Computed values

Ga4Ru4Ba3 in I-43m; r2SCAN; absorption of a small sphere in water (400 to 700 nm) 20 μm²/μm³; absorption of a small sphere in water (700 to 1350 nm) 5.1 μm²/μm³